First-principles data

PET-OMat-S+D3(BJ) (machine-learned potential) predicts that a 2D form of Mo2S3Se [C2/m, monoclinic] (1-layer) has a cleaving energy of 0.50 J m⁻².
PET-OMat-S+D3(BJ) (machine-learned potential) predicts that a 2D form of SnSSe [P3m1, trigonal] (thickness of 3 layers) has a cleaving energy of 0.36 J m⁻².
rev-vdW-DF2 predicts that a 2D form of α-germanium monoselenide [Pnma, orthorhombic] (thickness of 3 layers) (remark: doubtful) has a cleaving energy of 0.46 J m⁻².
LDA predicts that a sheet of BN [Fmm2] (3 layers) has a cleaving energy of 0.32 J m⁻².